Computed values

1. MgNi2Sn (Fm-3m), r2SCAN structure: r²SCAN + Boltzmann transport with a constant mean free path (remark: not checked against measurements) orbital MR (B ⊥ I, Bλ = 100 T nm, three-axis average) 0.77 %, orbital MR (B ⊥ I, Bλ = 1000 T nm, three-axis average) 19 %, longitudinal orbital MR ratio [ρ(B) − ρ(0)]/ρ(0) at Bℓ = 100 T nm, three-axis mean 0.15 %, longitudinal orbital MR ratio [ρ(B) − ρ(0)]/ρ(0) at Bℓ = 1000 T nm, three-axis mean 6.2 %
2. the reaction CCCC* → 2 C2* on Co/Si-terminated CoSi(100): rev-vdW-DF2 d(C–C) at the saddle point for the bond being cleaved 2.10 Å, abs(ν_imag) at the TS, rigid slab 411 cm⁻¹, net Bader charge on the adsorbate in the activated complex -3.44 e, ZPE difference between transition state and initial state -0.04 eV
3. CH₃C(CH₃)CH₃(ads) → CH₃C(CH₂)CH₃(ads) + H(ads) on ε-TaN(101̄1) (N termination): harmonic transition-state theory on r²SCAN+rVV10//rev-vdW-DF2 (remark: the same calculation in rev-vdW-DF2 missed its lab check on barriers) lg(k_fwd/s⁻¹) at 200 °C 11.9, lg(k_fwd/s⁻¹) at 300 °C 12.1, lg(k_fwd/s⁻¹) at 400 °C 12.2, log10 of the backward rate constant in site⁻¹ s⁻¹ at 300 °C and unit coverages 0.6
4. gas-phase dissociative ionization e⁻ + Mo(OMe)3 → Mo(OMe)2 + OCH3⁺ (rearranged) + 2 e⁻: ωB97M-V//ωB97X-D3(BJ) (remark: not checked against measurements; a ground state's spin is unsure) thermodynamic threshold (T = 0 K) 11.00 eV
5. CH3CH(CH3)CH3 adsorbed on Hf/N-terminated HfN(100): r²SCAN+rVV10//rev-vdW-DF2 (remark: the same calculation in rev-vdW-DF2 missed its lab check; the program warned about an electronic state) surface binding energy of the adsorbate, Eb (negative if bound) -0.59 eV, formation energy (reference species: CH₄(g), H₂(g)) 1.56 eV
6. near-interface Ga dangling bond with three N back-bonds at Si₃N₄ on both polar faces of Al₀.₂₅Ga₀.₇₅N, 0.6 Å into the Al0.25Ga0.75N from interface 1, the metal face, (0001), of Al0.25Ga0.75N against Si3N4, total charge 0, reaction: Ga-H + HF → Ga-F + H2: HSE (remark: one path at one site in one model; the bonds that change differ from those named; the start was held apart, and is no minimum; a doubtful saddle; no saddle lies above both ends; not checked against measurements) activation energy of the forward reaction 0.00 eV
7. the 180° domain wall on (10-10) in wurtzite SiC, the zigzag inversion boundary IDB*: RPA@r²SCAN on r²SCAN+rVV10 geometries (remark: not checked against measurements; in a short cell, with convergence untested) domain-wall energy 498 mJ/m², Ea for one-step motion of the whole domain wall, per unit area 1050.0 mJ/m²
8. P21/c HfO₂, no applied stress or strain: r²SCAN εr^S (static, mean) 17.6, lowest principal static dielectric constant at constant strain 14.6, middle eigenvalue of the static dielectric tensor at fixed strain 18.3, largest principal static dielectric constant at fixed strain 20.1